Simulation summary

| Compound | Case | Method | Remark | Principal ⁶⁷Zn hyperfine value (smallest in size) [MHz] | Principal ⁶⁷Zn hyperfine value (middle in size) [MHz] | Principal ⁶⁷Zn hyperfine value (largest in size) [MHz] |
|---|---|---|---|---|---|---|
| B4 ZnO | Pd_Zn defect, charge +1, spin 3/2, about C3v symmetry, nucleus: Zn with 4 O at 1.95 to 2.02 Å, 3.24 Å from the atom with the most spin, mean of 3 alike | HSE | the isotropic part lacks core polarization | -1.51 | -1.95 | -2.23 |